DFT results

Within PBEsol on HSE06 geometries, P on C's site next to vanadium (V, which isn't a vacancy) on Si's site in 4H-SiC [P63mc] (4H polytype, charge 0, spin 1, on the quasi-cubic site of C and the quasi-cubic site of Si, about C3v symmetry, nucleus: Si with 4 C at 1.84 to 1.93 Å, 2.69 Å from the atom with the most spin, mean of 3 alike) (remark: the isotropic part lacks core polarization) is found to have an isotropic ²⁹Si hyperfine parameter A_iso of -18.4 MHz and an A_dip(²⁹Si) (A∥ = A_iso + 2A_dip) of -0.56 MHz.